Simulation summary

DFT-r2SCAN predicts that Mg4RuCu3 (P4/mmm) has a near-Fermi-level density of states (DOS, window half-width ≈ 0.2 eV) of 0.559 states/eV per atom.
DFT (LDA) gives TiNbN2 (P4/mmm) a near-Fermi-level density of states (DOS, window half-width ≈ 0.2 eV) of 0.473 states/eV per atom and a Fermi-surface average of vF of 7.766 10⁵ m/s.